Within r²SCAN, tetragonal CaYMg14 in No. 123 is found to have an imaginary dielectric function ε2 (interband only) at 0.5 eV of 111, an imaginary dielectric function ε2 (interband only) at 0.75 eV of 103, an imaginary dielectric function ε2 (interband only) at 1 eV of 77, an imaginary dielectric function ε2 (interband only) at 1.25 eV of 40, an imaginary dielectric function ε2 (interband only) at 1.5 eV of 25 and an imaginary dielectric function ε2 (interband only) at 2 eV of 13.
AuCu3-type YbSn3 was studied in r²SCAN, where its imaginary dielectric function ε2 (interband only) at 0.5 eV equals 146, its imaginary dielectric function ε2 (interband only) at 0.75 eV equals 110, its imaginary dielectric function ε2 (interband only) at 1 eV equals 92, its imaginary dielectric function ε2 (interband only) at 1.25 eV equals 64, its imaginary dielectric function ε2 (interband only) at 1.5 eV equals 46 and its imaginary dielectric function ε2 (interband only) at 2 eV equals 26.